DFT results

PBEsol run on Y5Zn (space group P4/mmm) finished: formation energy from the elements = -0.1 eV atom⁻¹
r2SCAN+D3(BJ) run on Ba4Ga3Ge (space group Pmm2, #25) finished: density of states within about 0.4 eV of the Fermi energy = 0.805 states/eV per atom
vdW-DF2 run on Ge3Pt5Si2Ti5 (space group Imm2, #44), neutral Pt vacancy (V_Pt) (site 2 of 3), supercell size: 30 atoms, reference: pure elements (remark: doubtful: it includes the strain energy of another functional's geometry) finished: ΔE_f = 1.9 eV
HSE06 run on 9R-BaO3Ru, Bi-on-Ba substitution (Bi_Ba) (site 2 of 2), substituted fraction x = 1/6 (remark: doubtful: the cells may differ in a second way, such as a distortion that only some of them made, so their differences needn't come from the stated change) finished: density of states within about 0.4 eV of the Fermi energy = 0.225 states/eV per atom
r2SCAN+rVV10 run on CaMo2O10Pb3 (space group Pmm2, #25) finished: median optical transition energy = 6.593 eV
r2SCAN+SOC run on Cs2WSBr5 (space group I4mm), N substituting for S, 1 in 4 (remark: doubtful: the average over energy may be far from the value at the Fermi level itself, and can even change the other way) finished: density of states within about 0.4 eV of the Fermi energy = 0.311 states/eV per atom
r2SCAN run on Cd2SSe (space group Pmm2, #25), Te-on-S substitution (Te_S) (site 2 of 2), substituted fraction x = 1/6 finished: a-axis lattice constant = 4.291 Å, b lattice parameter = 12.88 Å, lattice parameter c = 6.056 Å, mean dopant-site bond length (CN = 4) = 2.789 Å, change in average atomic volume = 2.859 %
HSE06 run on AsSc4Se3 (space group I4/mmm, #139), Sb-on-As substitution (Sb_As), substituted fraction x = 1/4 (remark: doubtful: it includes the strain energy of another functional's geometry) finished: ΔE_sub = 1.4 eV